Computed values

When Au1 F6 Sn1 in No. 2 is calculated with r²SCAN, the largest atomic moment is 0.62 μB, the magnetisation is 0.00 T and the lead of parallel spins over the best other order is -4 meV per magnetic atom.